Q: What does DFT-r2SCAN give for MgIr7 [No. 225]?
A: The ΔEf is -0.15 eV atom⁻¹.

Q: What does DFT-r2SCAN give for MgAu2Ga [No. 194]?
A: The ΔEf is -0.44 eV atom⁻¹.

Task: estimate the r²SCAN+rVV10 result for Ba2HfO4 [No. 55].
Answer: ΔEf -3.35 eV atom⁻¹

Q: What does DFT-HSE06 give for α-MnMoO4-type chromium(III) vanadate?
A: The ΔEf is -2.38 eV atom⁻¹.

Task: estimate the r²SCAN+rVV10 result for AcAlO3 [Pm-3m].
Answer: ΔEf -3.68 eV atom⁻¹

Q: What does r²SCAN+rVV10 give for BaCaTe4 [No. 125]?
A: The ΔEf is -1.33 eV atom⁻¹.

Task: estimate the r²SCAN+rVV10 result for ErBiO3 [No. 73].
Answer: ΔEf -2.60 eV atom⁻¹

Task: estimate the rev-vdW-DF2 result for alpha-dibismuth triselenide.
Answer: ΔEf -0.38 eV atom⁻¹
Experimentally, it has a formation enthalpy of -145.5 kJ/mol, or -0.3016 eV/atom (298.15 K, selected average of experimental determinations).

Q: What does DFT-r2SCAN give for Ti5VIr6 [No. 71]?
A: The ΔEf is -0.92 eV atom⁻¹.

Task: estimate the B3LYP result for Ba8Sr7Bi8MgIn8O48 [No. 1].
Answer: ΔEf -1.97 eV atom⁻¹

Q: What does DFT-r2SCAN give for VOCl [Pmmn]?
A: The ΔEf is -2.22 eV atom⁻¹.
As measured, it has a formation enthalpy of -607 kJ/mol (298.15 K).

Task: estimate the r²SCAN+rVV10 result for Bi10Se3 [No. 166].
Answer: ΔEf -0.16 eV atom⁻¹

Task: estimate the DFT-r2SCAN result for CaCuGe3 [Cmmm].
Answer: ΔEf -0.31 eV atom⁻¹

Task: estimate the r²SCAN+rVV10 result for LiCeCuTe4 [P4/nmm].
Answer: ΔEf -0.88 eV atom⁻¹

Q: What does r²SCAN+rVV10 give for Ba3NiO4 [R-3c]?
A: The ΔEf is -2.43 eV atom⁻¹.

Task: estimate the DFT-HSE06 result for MgHgS2 [No. 122].
Answer: ΔEf -0.91 eV atom⁻¹

Q: What does DFT-r2SCAN give for CaMgPb [No. 62]?
A: The ΔEf is -0.58 eV atom⁻¹.

Q: What does HSE06+D3 give for In3AsSe6 [No. 2]?
A: The ΔEf is -0.49 eV atom⁻¹.

Task: estimate the r²SCANh result for Bi3GaNb12O36 [No. 8].
Answer: ΔEf -2.61 eV atom⁻¹

Task: estimate the DFT-r2SCAN result for anhydrite III (anhydrous calcium sulfate) [No. 180].
Answer: ΔEf -2.38 eV atom⁻¹
Measurements on CaSO4 (P6222) find a formation enthalpy of -335.52 kcal/mol (soluble form β, 298 K).

Task: estimate the DFT-r2SCAN result for LuMoO4 [C2/c].
Answer: ΔEf -2.89 eV atom⁻¹

Q: What does DFT-r2SCAN give for GaAl2Te3 [No. 12]?
A: The ΔEf is -0.47 eV atom⁻¹.

Task: estimate the DFT-r2SCAN result for gallium monoarsenide.
Answer: ΔEf -0.45 eV atom⁻¹
Measurements on GaAs (F-43m) find a formation enthalpy of -71 kJ/mol, or -0.368 eV/atom (298 K).

Q: What does r²SCAN+U give for MnFeGaO4 [No. 74]?
A: The ΔEf is -1.93 eV atom⁻¹.